Calculated properties

- SnGe15Si8 (P-42m): r²SCAN binding energy of a hydrogen-like donor 7.3 meV, orbital radius of a hydrogen-like donor 67.8 Å, static permittivity that screens a point charge 14.5
- Ca3CdO4 (Pm-3m): r²SCAN bulk modulus 123 GPa
- MgAlAsTe (Pca21), As-site Ge: r²SCAN, against HSE06's band edges defect's donor level, below the conduction-band bottom 2.42 eV, Ge's acceptor level above the valence-band top 1.02 eV, defect's deepest level, from the nearer band edge 1.02 eV
- TaBr3Cl (C2/m), (001) surface: r²SCAN surface energy 0.03 J/m2